Q: What does r²SCAN give for AgZn2Ga (R3m)?
A: The unscreened plasma energy of free electrons is 8.65 eV, the least unscreened plasma energy over polarisations is 8.10 eV, the lowest plasmon is 11.39 eV, the plasmonic quality −ε1/ε2 at 633 nm is 0.89, the sunlight absorbed by an opaque piece is 17 % and the daylight through a 10 nm film is 13 %.

Task: estimate the r²SCAN result for La8Au2Ga (C2/m).
Answer: interband ε2 (0.5 eV) 81, interband ε2 (0.75 eV) 65, interband ε2 (1 eV) 50, interband ε2 (1.25 eV) 41, interband ε2 (1.5 eV) 34 and interband ε2 (2 eV) 23

Q: What does r²SCAN give for FeAu4 (I4/mmm)?
A: The shear modulus is 27.3 GPa, the Young's modulus is 77.3 GPa, the Poisson ratio is 0.42, the density is 16.9 g/cm³, the hydrostatic bulk modulus is 152 GPa and the universal anisotropy index is 0.49.

Q: What does r²SCAN give for Cm4VO4Se4 (C2/m)?
A: The energy above hull is 0.0 meV/atom, the cohesive energy is 5.84 eV/atom, the density is 9.00 g/cm³, the net moment is 0.00 μB per formula unit and the formation energy with spin-orbit coupling is -2.644 eV/atom.

Q: What does r²SCAN give for Ba5Pt2In (Immm)?
A: The mean Bader basin volume (Ba) is 33.7 Å³, the mean Bader basin volume (Pt) is 41.3 Å³ and the mean Bader basin volume (In) is 63.6 Å³.

Q: What does r²SCAN give for Y2PdPt (Pmc21)?
A: The nearest neighbours (Pd–Pt) is 2.89 Å, the nearest neighbours (Y–Pd) is 2.89 Å and the nearest neighbours (Y–Pt) is 2.89 Å.

Task: estimate the r²SCAN result for Y5Cu2Te (I4/mcm).
Answer: interband ε2 (0.5 eV) 64, interband ε2 (0.75 eV) 46, interband ε2 (1 eV) 38, interband ε2 (1.25 eV) 26, interband ε2 (1.5 eV) 19 and interband ε2 (2 eV) 14

Q: What does r²SCAN give for MnAl2Se3S (P1)?
A: The hole mass (at 15° from [1−1−1]) is 1.4 m_e, the hole mass (at 22° from [110]) is 4.0 m_e and the hole mass (at 13° from [101]) is 6.9 m_e.

Task: estimate the r²SCAN result for WCrRuPt (Pmmm).
Answer: unscreened plasma energy of free electrons 4.80 eV, least unscreened plasma energy over polarisations 4.25 eV, lowest plasmon 13.37 eV, plasmonic quality −ε1/ε2 at 633 nm 0.12, sunlight absorbed by an opaque piece 34 % and daylight through a 10 nm film 12 %

Task: estimate the r2SCAN+rVV10 result for Tl6SeI2Br2 (C2/m).
Answer: mean Bader charge (Tl) 0.55 e, mean Bader charge (Se) -0.90 e, mean Bader charge (I) -0.57 e and mean Bader charge (Br) -0.63 e

Task: estimate the r2SCAN+rVV10 result for CaPO3F·2H2O (P-1).
Answer: hole mass (at 14° from the normal to the bc plane) 3.9 m_e, hole mass (at 22° from the normal to the ac plane) 14 m_e and hole mass (at 10° from [01−1]) 25 m_e

Q: What does r²SCAN give for BaAuScS3 (P2_1/m)?
A: The field gradient Vzz (Ba) is -5.14 ×10²¹ V/m², the field gradient's asymmetry (Ba) is 0.16, the quadrupole coupling size (Ba) is 29.3 MHz, the highest NQR line (Ba) is 14.7 MHz, the field gradient Vzz (Sc) is -1.84 ×10²¹ V/m² and the field gradient's asymmetry (Sc) is 0.80.

Task: estimate the r²SCAN result for Ti3Te (Pm-3m).
Answer: electrons per atom (filled shells, Ti 3d) 3.1, band centre from the Fermi level (filled shells, Ti 3d) -1.32 eV, electrons per atom (filled shells, Te 5s) 1.6, band centre from the Fermi level (filled shells, Te 5s) -13.46 eV, electrons per atom (filled shells, Te 5p) 4.3 and band centre from the Fermi level (filled shells, Te 5p) -5.50 eV

Q: What does r²SCAN give for CsErP4O12 (P2_1/c)?
A: The electrons per atom (filled shells, O 2p) is 5.0 and the band centre from the valence band top (filled shells, O 2p) is -2.69 eV.

Task: estimate the r2SCAN+rVV10 result for Ba2AgAs3 (Fmmm).
Answer: electrons per atom (filled shells, As 4p) 4.1 and band centre from the Fermi level (filled shells, As 4p) -2.69 eV

Q: What does r²SCAN give for Cu3(P2O7)2 (P-1)?
A: The other spins edge below the valence band top is 0.03 eV and the other spins edge above the conduction band bottom is 0.03 eV.

Q: What does r²SCAN give for La2YGa4 (Immm)?
A: The interband ε2 (0.5 eV) is 28, the interband ε2 (0.75 eV) is 26, the interband ε2 (1 eV) is 28, the interband ε2 (1.25 eV) is 25, the interband ε2 (1.5 eV) is 20 and the interband ε2 (2 eV) is 18.

Q: What does HSE06 give for MgVF5 (P2_1/c)?
A: The theoretical band gap is 3.67 eV.

Q: What does r²SCAN give for V5Ir4Pd (P4/mmm)?
A: The theoretical band gap is 0.00 eV.

Q: What does r²SCAN give for HfIr2Si2 (I4/mmm)?
A: The colour CIELAB (L*) is 75, the colour CIELAB (a*) is 1, the colour CIELAB (b*) is 7 and the colour CIELAB (C*) is 7.

Task: estimate the r2SCAN+rVV10 shifted to the HSE06 gap result for K4As2Se5 (P2_1/c).
Answer: refractive index at 589 nm (at 16° from a) 2.52, refractive index at 589 nm (along b) 2.81 and refractive index at 589 nm (at 16° from c) 3.62

Task: estimate the r2SCAN+rVV10 result for ZnN4H8Te (P2_1).
Answer: bulk over shear modulus 2.26, longitudinal sound speed 3.42 km/s, transverse sound speed 1.80 km/s, mean sound speed 2.01 km/s, Debye temperature 275 K and minimum lattice thermal conductivity 0.82 W/(m K)

Q: What does r²SCAN give for Ni3PtGa3Al (R3)?
A: The mean Bader charge (Ni) is -0.57 e, the mean Bader charge (Pt) is -1.43 e, the mean Bader charge (Ga) is 0.43 e and the mean Bader charge (Al) is 1.85 e.

Q: What does r2SCAN+rVV10 give for Sr2SeS (R3m)?
A: The electron effective mass is 0.58 m_e.